We ran r2SCAN+U+rVV10 shifted to the HSE06 gap on Co(H3PO4)2(H2PO4)2 in P-1 and found that its refractive index in the long-wavelength limit is 1.57, its electronic dielectric constant is 2.47, its index of refraction n for 589 nm light is 1.58, its optical birefringence (λ → ∞) is 0.058, its birefringence (λ = 589 nm) is 0.059 and its Abbe value is 83.
When Ba3B2S6 in C2/c is calculated with r2SCAN+rVV10 shifted to the HSE06 gap, the refractive index in the long-wavelength limit is 2.09, the electronic dielectric constant is 4.37, the index of refraction n for 589 nm light is 2.16, the optical birefringence (λ → ∞) is 0.146, the birefringence (λ = 589 nm) is 0.171 and the Abbe value is 20.
We ran r2SCAN+rVV10 shifted to the HSE06 gap on NiBr2F8 in P-1 and found that its refractive index in the long-wavelength limit is 1.70, its electronic dielectric constant is 2.89, its index of refraction n for 589 nm light is 1.73, its optical birefringence (λ → ∞) is 0.446, its birefringence (λ = 589 nm) is 0.482 and its Abbe value is 31.
When TlRbS in Pnma is calculated with r2SCAN+rVV10 shifted to the HSE06 gap, the refractive index in the long-wavelength limit is 2.32, the electronic dielectric constant is 5.39, the index of refraction n for 589 nm light is 2.51, the optical birefringence (λ → ∞) is 0.048, the birefringence (λ = 589 nm) is 0.042 and the photon energy hν at the 1 per micron onset of direct absorption is 2.81 eV.
When Ga4MnO8 in C2/m is calculated with r2SCAN+U shifted to the HSE06 gap, the refractive index in the long-wavelength limit is 2.00, the electronic dielectric constant is 4.01, the index of refraction n for 589 nm light is 2.06, the optical birefringence (λ → ∞) is 0.111, the birefringence (λ = 589 nm) is 0.131 and the Abbe value is 21.
We ran r2SCAN shifted to the HSE06 gap on K3NO4 in Pnma and found that its refractive index in the long-wavelength limit is 1.58, its electronic dielectric constant is 2.49, its index of refraction n for 589 nm light is 1.59, its optical birefringence (λ → ∞) is 0.003, its birefringence (λ = 589 nm) is 0.004 and its Abbe value is 64.
When TiFr3F6 in Immm is calculated with r2SCAN+U shifted to the HSE06 gap, the refractive index in the long-wavelength limit is 1.57, the electronic dielectric constant is 2.47, the index of refraction n for 589 nm light is 1.58, the optical birefringence (λ → ∞) is 0.003, the birefringence (λ = 589 nm) is 0.003 and the photon energy hν at the 1 per micron onset of direct absorption is 7.40 eV.
We ran r2SCAN shifted to the HSE06 gap on Rh2PbTl2O6 in C2/m and found that its refractive index in the long-wavelength limit is 2.89, its electronic dielectric constant is 8.35, its index of refraction n for 589 nm light is 3.93, its optical birefringence (λ → ∞) is 0.555, its birefringence (λ = 589 nm) is 1.704 and its photon energy hν at the 1 per micron onset of direct absorption is 1.97 eV.